compound; symmetry; theory; remark; formation energy [eV atom⁻¹]; lab value
Na2TiTeO6; R-3; r²SCAN; -; -2.11; -
intermetallic Ba5Mg; P4/mmm; r²SCAN; -; 0.01; -
intermetallic Au4Ag2Cd3; C2/m; LDA; doubtful: it includes the strain energy of another functional's geometry; -0.13; -
intermetallic Sr4Al5Ga; Amm2; PBEsol; -; -0.23; -
intermetallic Nb3W13; Amm2; MACE-MPA-0 (machine-learned potential); -; -0.04; -
intermetallic SrPtAgGa2; P4/nmm; PBEsol; -; -0.62; -
Ag2Au6Sn; Immm; HSE06; -; -0.05; -
V4Pd3; P6/mmm; r2SCAN+rVV10; -; 0.01; -
stannite-type Cu2ZnGeTe4; -; vdW-DF3-opt2; doubtful: it includes the strain energy of another functional's geometry; -0.12; -
intermetallic Hf4Ru5Sn; P4/mmm; PBEsol; -; -0.66; -
cesium rubidium arsenide (CsRbAs3); Fmmm; PET-MAD-S 1.6 (machine-learned potential); -; -0.57; -
BaCa2MgSnSiO8; P3; HSE06; -; -2.70; -
Pb4Sn2S2TeSe3; Cm; r²SCAN; doubtful: it includes the strain energy of another functional's geometry; -0.53; -
Cs2CaZn2Se2S2; C2/m; r²SCAN; -; -1.44; -
InAlSb2; P-4m2; PET-OMAD-S (machine-learned potential); -; -0.09; -
intermetallic Ba4SrAu; P21/m; BLYP+D3(BJ); doubtful: it includes the strain energy of another functional's geometry; -0.11; -
Mg6TeSe5; C2/m; HSE06; -; -1.31; -
HgB2SnO6; R-3; RPA@r2SCAN; -; -1.97; -
intermetallic TaNi2Al5; I4/mmm; HSE06; doubtful: it includes the strain energy of another functional's geometry; -0.54; -
intermetallic Hf2ZrTi7Zn10; I4mm; PET-OMat-S (machine-learned potential); -; -0.20; -
lanthanum palladium telluride (LaPd6Te2); I4mm; r2SCAN+SOC; doubtful: it includes the strain energy of another functional's geometry; -0.54; -
hafnium titanium selenide (Hf2TiSe6); P-31m; optB86b-vdW; doubtful: it includes the strain energy of another functional's geometry; -1.27; -
Y6CoBiSb; P-6; PET-OMat-S (machine-learned potential); -; -0.55; -
barium manganese platinum oxide (BaMnPtO6); P312; PBEsol; -; -1.52; -
intermetallic SrMgAgSn2; I-4m2; r²SCAN; -; -0.47; -
Li3Hg2In3SeS7; P1; r²SCAN; -; -0.91; -
YB4 (yttrium tetraboride); P4/mbm; LDA; doubtful: it includes the strain energy of another functional's geometry; -0.63; formation enthalpy -261.7 kJ/mol, or -0.5425 eV/atom (UB4 type, 298 K, reaction calorimetry with Pt)
PbCdSe2; P63mc; PBEsol; -; -0.45; -
Sc2Pd2Sn; P4/mbm; LAK; doubtful: it includes the strain energy of another functional's geometry; -0.76; -
TaMo7W; Imm2; r²SCAN; -; -0.07; -
intermetallic Pt5In2; Cccm; PBEsol; -; -0.35; -
MgCuSTe; Cc; r²SCAN; doubtful: it includes the strain energy of another functional's geometry; -0.64; -